First-principles data

Task: estimate the ωB97M-V//ωB97X-D3(BJ) result for gaseous GaBr2(OMe2) (name: dibromo(dimethyl ether)gallium) (remark: not checked against measurements).
Answer: IP_ad 6.46 eV

Q: What does B2GP-PLYP-D3(BJ)//ωB97X-D3(BJ) give for gaseous BCl2(NEt2) (name: dichloro(diethylamino)borane) (remark: not checked against measurements)?
A: The IP_ad is 8.90 eV.